According to HSE06, a (110)-cut slab of CoPt5 (film thickness ~8 Å, {100}-oriented with respect to the parent cubic axes) has a DOS within ~0.2 eV of E_F of 0.449 states/eV per atom, a spin polarisation near the Fermi level of -4.29 % and a maximum atom-resolved spin moment of 2.541 Bohr magnetons.
According to r²SCAN, the Sc2ZrAl6 (10-10) surface (P6/mmm) (t_film = 6.6 Å) has a DOS within ~0.2 eV of E_F of 0.543 states/eV per atom.